Calculated properties

CoFePt2 in I-4m2 was studied in AM05 (remark: not the ground state), where its net spin moment equals 0.47 μ_B/atom.
RuNi7 in Fm-3m, #225 was studied in OFR2, where its net spin moment equals 0.63 μ_B/atom.